DFT results

DFT-PBEsol predicts that the AuSn4 (110) surface [I4_1/a] (6.6 Å film) has a workfunction of 4.29 eV.
DFT (r2SCAN) gives the point defect As(N) (site 1 of 8) in In2Ga3Al3N8 [R3m] (12.5% As) a lattice parameter a of 3.054 Å, a lattice constant c of 64.64 Å, an average distance from the dopant site to its 6 nearest neighbors of 2.719 Å and a relative change in volume per atom of 11.55 %.
DFT (r2SCAN) predicts that the point defect Pt(Ni) (next to 8 Ni and 4 Si) in VNi6Si [P4/mmm] (8.33% Pt) has a lattice parameter a of 3.535 Å, a lattice constant c of 7.066 Å, an average distance from the dopant site to its 12 nearest neighbors of 2.533 Å and a relative change in volume per atom of 3.750 %.
DFT (r2SCAN) gives Si substituting for B (site 2 of 4) in B3P2As [Pmm2] (1 in 12) a computed largest spacing between adjacent energy levels near the Fermi level of 1.033 eV and a computed energy gap between occupied and unoccupied states of 0.000 eV.
SCAN+rVV10 gives a two-dimensional crystal of HfTiS4 [C2/m] (2 layers) a computed E_g (direct) of 0.669 eV.
hybrid DFT (HSE06) gives YRu4Sn6 [I-42m] a mean density of states in a window of roughly ±0.4 eV centred on E_F of 0.457 states/eV per atom.
hybrid DFT (HSE06) predicts that the point defect Br(S) in Ti2InS [R-3m] (25% Br) has a mean density of states in a window of roughly ±0.4 eV centred on E_F of 0.592 states/eV per atom.
BEEF-vdW predicts that the point defect Sc(Pd)⁰ (site 3 of 5) in ScPd14Ag [P4/mmm] (32-atom cell) has a mean density of states in a window of roughly ±0.4 eV centred on E_F of 1.035 states/eV per atom.
SevenNet-l3i5 (machine-learned potential) predicts that In5N2P3 [Cm] has a Hill shear modulus of 28.72 GPa, a VRH-averaged elastic modulus E of 76.07 GPa, a Poisson's ratio (Voigt–Reuss–Hill average) of 0.324, a calculated Vickers hardness (empirical relation) of 4.337 GPa, a speed of sound (longitudinal, polycrystalline) of 4.508 km s⁻¹ and a polycrystalline shear wave velocity of 2.300 km s⁻¹.
hybrid DFT (HSE06) predicts that the MgBi2O4 (010) surface [C2/m] (5.0 Å film) has a surface energy of 0.94 J m-2.
SevenNet-l3i5 (machine-learned potential) gives the point defect Sn(i)⁰ in ZrTaSn2S8 [P2/m] (24-atom cell, from the pure elements) (remark: doubtful: it includes the strain energy of another functional's geometry) a formation energy of 1.26 eV.
DFT (r2SCAN) gives O substituting for N (site 4 of 5) in TaNb4N5 [Cm] (20% O) a lattice parameter a of 7.733 Å, a b lattice parameter of 2.946 Å, a lattice constant c of 10.09 Å, an average distance from the dopant site to its 6 nearest neighbors of 2.253 Å and a relative change in volume per atom of 0.526 %.